1. ZrTa3Si4Te4 (I4mm): LDA density of states within about 0.4 eV of the Fermi level 0.400 states/eV per atom